Simulation summary

PBE predicts that a sheet of CdI2 (remark: without LO-TO splitting) has a highest-frequency Γ mode without LO–TO splitting of 139 1/cm.